First-principles data

With r²SCAN+SOC, we obtain for a neutral vacancy on the Ba sublattice (VBa) (13-fold site) in intermetallic Ba<sub>4</sub>Ag<sub>2</sub>Ga (R-3m) (28-atom cell, from the pure elements) (remark: doubtful: it includes the strain energy of another functional's geometry) a ΔE<sub>f</sub> of 1.84 eV. With r²SCAN+D3(BJ), we obtain for a neutral vacancy on the Sn sublattice (VSn) (site 2 of 4) in Sn<sub>4</sub>S<sub>5</sub>Te<sub>3</sub> (Pm) (24-atom cell, from the pure elements) a ΔE<sub>f</sub> of 2.26 eV. Calculations on a neutral Ga interstitial (Ga<sub>i</sub>) in intermetallic Zr<sub>6</sub>NiGa<sub>2</sub> (P-62m) (27-atom cell, from the pure elements) with r2SCAN meta-GGA (remark: doubtful) yield a ΔE<sub>f</sub> of 0.75 eV. With HSE06 hybrid DFT, we obtain for a neutral Hf-on-Co antisite defect (HfCo) in scandium hafnium cobalt silicide (ScHf<sub>2</sub>Co<sub>4</sub>Si<sub>4</sub>) (C2/m) (33-atom cell, from the pure elements) (remark: doubtful: it includes the strain energy of another functional's geometry) a ΔE<sub>f</sub> of 1.24 eV.